Compound & Space group & Functional & Remark & net magnetic moment μ [Bohr magnetons per atom] \\
\hline
Sr6BiO8 & Fm-3m & r2SCAN meta-GGA & the magnetic order is undecided & 0.04 \\